Simulation summary

oxygen-vacancy–nitrogen complex near the amorphous HfO$_2$/amorphous SiO$_2$ interface (model no. 2), 0.3 Å from interface 1 on the amorphous HfO$_2$ side / TASK (remark: one site in one model; a metastable level in HSE06; the passivant doesn't stay bonded at the defect; a nearby site is lower; a lower state of another sort isn't counted; includes a wider rearrangement of the stack; its depth differs with its charge; the same calculation in HSE06 missed its lab check) / thermodynamic transition level ε(+4/+3) relative to the valence band maximum of amorphous HfO$_2$ 1.55 eV